compound  space group  case  functional  remark  result
trigonal TaMoS3Te  No. 156  -  rVV10  -  theoretical band gap 0.00 eV
trigonal SrCaSi4  No. 164  -  GGA-PBEsol  -  density of states within about 0.2 eV of the Fermi level 0.219 states/eV per atom; Drude plasma energy (mean over directions) 3.386 eV; Drude plasma energy (in the basal plane) 3.691 eV; resistivity times mean free path, ρλ (mean over directions) 30.25 10⁻¹⁶ Ω m²; resistivity times mean free path, ρλ (in the basal plane) 25.83 10⁻¹⁶ Ω m²; resistivity times mean free path, ρλ (along c) 46.00 10⁻¹⁶ Ω m²
Sc3AlN4  Cmmm  -1.5% biaxial strain in the (001) plane, other dimensions held  PET-OMat-S (machine-learned potential)  -  energy relative to the unstrained cell 8.047 meV/atom; mean in-plane stress, positive in tension -8.147 GPa
cubic Li3TaTe4  No. 215  -  CAM-B3LYP  -  theoretical band gap 5.10 eV
rhombohedral BaPdZn2  No. 166  +2.4% biaxial strain in the (0001) plane  HSE06 hybrid DFT  without LO-TO splitting  highest zone-center phonon 144 cm⁻¹
Ba2Ag2S3O  Fmmm  -  HSE06 hybrid DFT  -  formation energy -1.10 eV per atom
cubic InGa7Sb8  No. 216  -  B3LYP  doubtful: it includes the strain energy of another functional's geometry  energy of mixing from InSb and GaSb in the F-43m structure 9.878 meV/atom
orthorhombic MoWSi4  No. 65  -  optB86b-vdW  -  volume 13.6 Å³ per atom